First-principles data

Pd at the CSL interface of Cu(111) with two graphene layers, most favourable site, one solute atom every 0.66 nm², surface cells coinciding 12:13, rotation angle 16.1°, graphene strained -1.5%/-1.5%
functional: r2SCAN+rVV10
remark: an idealized interface, with no sites tried inside the graphene
minimum Pd-Cu distance from the solute: 2.56 Å
minimum Pd-C distance from the solute: 3.14 Å
Bader charge of the Pd solute: -0.37 e
site volume of the Pd solute from Voronoi tessellation: 14.8 Å3